First-principles data

According to r²SCAN + SOC, PtGa (P213) (cell and coordinates from the r²SCAN meta-GGA) has a ρ₀λ product (constant mean free path approximation) of 29.4 ×10⁻¹⁶ Ω m².
At the LC-ωPBE-D3(BJ)/SMD//B3LYP-D4 level, the aqueous-phase reaction of HF with Si(SiH3)3-SiH3 (Si cluster model) that breaks the Si-Si bond (1 M etchant, 3 more waters treated explicitly, associative channel) (remark: this method missed its lab check) shows a Gibbs free energy of the reactant complex relative to the separated reactants at 25 °C of 31.9 kJ mol⁻¹, a first transition-state free energy referenced to the reactants at infinite separation (silicon–fluorine bond formation, 25 °C) of 132.1 kJ mol⁻¹, a Gibbs free energy of the intermediate (adduct) relative to the separated reactants at 25 °C of 117.1 kJ mol⁻¹, a G_rel of TS2 (Si–Si scission + 2 H transfers, 25 °C, zero at isolated reactants) of 156.8 kJ mol⁻¹ and a ΔG of the product complex vs. separated reactants (25 °C) of -9.5 kJ mol⁻¹.
According to r²SCAN+rVV10, Al in place of Hf paired with a vacancy of O at the 180° domain wall on (010) in polar orthorhombic (Pca21) Hf0.5Zr0.5O2 (with the tetragonal pattern kept and the polar layers in register, cations ordered in planes that alternate along c, charge +1, defect at (0, 0, 0) and (0.25, -0.25, -0.25) of the non-polar parent's cell, 3-fold O site, one defect per 53 Å² of wall) (remark: not checked against measurements; the wall slides freely from some places; the wall is held partway through a step, so it depends on the defects' spacing; uncorrected for its images' field, which can attract the wall) has a defect–wall interaction energy, with attraction counted as positive of 0.279 eV.
According to HSE06, an O vacancy defect in cubic Sc2O3 (Ia-3) (ground-state structure at each charge state q) (remark: not checked against measurements) has a relaxation volume ΔV_rel of the +2 charge state, Fermi energy at the valence band edge of 3.1 Å^3, a relaxation volume of the defect with charge +2, electron chemical potential at the CBM of 5.7 Å^3, a lowest (most negative or least positive) strain derivative of the formation energy among defect orientations, (001) biaxial tension, charge state +2, Fermi level at the valence band maximum of -45 meV/%, a (dE_f/dε_∥)_max over orientations, (001) biaxial strain, tension positive, q = +2, EF = E_VBM of -35 meV/%, a lowest slope of formation energy vs. tensile strain among defect orientations, uniaxial stress along [110], charge +2, Fermi level at the valence band maximum of -47 meV/% and an upper limit over orientations of the formation energy vs. tensile strain slope, uniaxial stress along [110], charge +2, Fermi energy at the valence band edge of 16 meV/%.
At the ωB97M-V//ωB97X-D3(BJ) level, the gas-phase dissociative electron attachment e⁻ + MeCH=NH → HCNH⁻ + CH3 (parent molecule: ethanimine) (remark: not checked against measurements) shows an Eth (thermochemical, 0 K) of 3.42 eV.
At the rev-vdW-DF2 level, the reaction CH3CH2CHCH2* → CH3CHCHCH2* + H* on Ru(10-15) shows a C–H distance in the transition state, breaking bond of 1.50 angstrom, a TS imaginary mode frequency with a frozen slab (absolute value) of 769 cm-1, a net Bader charge of the adsorbate at the transition state of -0.23 e and a ZPE correction to the forward barrier of -0.11 eV.
According to harmonic transition-state theory on RPBE//rev-vdW-DF2, the reaction Al(N(CH3)2)(CH3)2* → Al(N(CH3)2)(CH3)* + CH3* on Al-terminated Al3Ta(110) (remark: an earlier saddle may be higher; no saddle was found on the path) has a log₁₀ of the forward rate constant kf (s⁻¹) at 200 °C of 13.0, a log₁₀ of the forward rate constant kf (s⁻¹) at 300 °C of 13.1, a log₁₀ of the forward rate constant kf (s⁻¹) at 400 °C of 13.1, a log10 of the site-normalized backward rate constant in s⁻¹ at unit coverages, 300 °C of 10.3 and a log10 of the reaction probability per incident gas molecule at 300 °C of -1.2.
According to ωB97M(2)//PBE0-D3(BJ), the gas-phase reaction Ta(NEt)(NEt2)3 → Ta(NEt)(NEt2)2 + NEt2 (remark: not checked against measurements) has a bond dissociation enthalpy (BDE) at 298 K of 390.4 kJ mol⁻¹.
At the BEEF-vdW on rescaled rev-vdW-DF2 geometries level, B in place of one Al atom in the top plane of the Al(111) surface (B relaxes off the site) (remark: the same calculation in rev-vdW-DF2 missed its lab check on pure metals) shows an E_form(B_Al) with respect to BH3(g) − 3/2 H2(g) and solid Al of 0.75 eV and a segregation energy relative to the equivalent site 4.7 Å below the surface (negative if this site is favored) of -0.29 eV.
At the PBE0-D3(BJ)//ωB97X-D3(BJ) level, the gas-phase dissociative ionization e⁻ + GaMe(NH3) → Ga(NH3)⁺ + CH3 + 2 e⁻ (remark: not checked against measurements) shows an Eth (thermochemical, 0 K) of 7.55 eV.
At the r2SCAN level, the interstitial-interstitial H–N complex in Mo (Im-3m) (108-site cell, pair separation 2.50 Å, 2 common host neighbours, H with 4 and N with 6 Mo neighbours) shows a change in relaxation volume upon pair formation of 0.0 Å^3, a greatest distance moved by a host atom of 0.36 angstrom, a QTAIM atomic charge q(H) of -0.52 e, a minimum H-Mo distance of 1.84 angstrom, a QTAIM atomic charge q(N) of -1.50 e and a minimum N-Mo distance of 1.94 angstrom.
At the HSE06-D3(BJ)//r²SCAN+rVV10 level, the etch step (*O)SiF3 + FNO(g) → *ONO + SiF4(g) (FNO breaking the last Si-O back bond; once the site has reacted with 2 HF) on α-cristobalite SiO2(101) with a surface fluorine density of 4.9 nm⁻² (1.63 nm² surface cell) (remark: not checked against measurements) shows an energy of adsorption before reaction (negative = favourable) of -0.40 eV, an E(separated products) − E(separated reactants) of 0.02 eV, a net energy change from separated reactants to separated products at the best site located of -0.04 eV, a relative energy of the adsorbed product state (separated reactants = 0) of -0.20 eV and a desorption energy of the gas-phase product of 0.22 eV.
At the r2SCAN level, HfO2 (polar orthorhombic, Pca2_1) co-doped with Gd on 3.12% and Sc on 3.12% of cation sites, with charge-compensating vacancies on 1.56% of the O sublattice (unstressed, disorder represented by a single Hf30GdScO63 quasirandom cell) (remark: not checked against measurements) shows a Hill average of the bulk modulus, KH of 215 GPa and a modulus of rigidity (Hill average) of 109 GPa.
At the HSE06 on r²SCAN geometries level, an In atom (bonded to 6 O; to 5 O without the defect; 2.60 Å from the defect) at interstitial H (charge +1; as a hydroxyl; nearest metals In at 2.6 Å, In at 2.6 Å, In at 2.8 Å, Ga at 3.3 Å and In at 3.3 Å) in InGaZnO4 in the amorphous state (remark: such values missed their lab check, which had only other elements; a learned potential made the glass) shows a ¹¹⁵In quadrupolar coupling constant C_Q of 83 MHz.
At the r2SCAN level, Se substituting for Cu at the Σ5 (310)[001] symmetric tilt grain boundary in fcc Cu (one Se atom per 0.20 nm² of boundary, pulled along its normal at 0 K with the lateral lattice held, 40-site bicrystal 3.6 Å across at its narrowest with boundaries 12 Å apart) (remark: not checked against measurements) shows a relative difference in ideal tensile strength (segregated minus clean boundary) of -34.8 %.
At the a mean-field microkinetic model on optB88-vdW//rev-vdW-DF2 (worse than guessing on published processes) level, thermal ALD of CoSi on Co/Si-terminated CoSi(100) from Co(iPr-dad)2, then SiH3CH3 (doses: 10 Pa for 2 s then 100 Pa for 10 s, with 5 s purges, iPr-dad: 1,4-diisopropyl-1,4-diazabutadiene) (remark: this model missed its lab check; growth from the precursor alone may be false; the model has no sink for the precursor's carbon, so any that stays limits growth; no growth of CoSi, with solid C favoured; that may be false, as this functional puts deposition too far uphill) shows a net number of Co atoms deposited per unit area per cycle at 200 °C of 0.00 atoms/nm², a net number of Si atoms deposited per unit area per cycle at 200 °C of 0.00 atoms/nm², a net number of Co atoms deposited per unit area per cycle at 300 °C of 0.00 atoms/nm², a net number of Si atoms deposited per unit area per cycle at 300 °C of 0.00 atoms/nm², a net number of Co atoms deposited per unit area per cycle at 400 °C of 0.00 atoms/nm² and a net number of Si atoms deposited per unit area per cycle at 400 °C of 0.00 atoms/nm².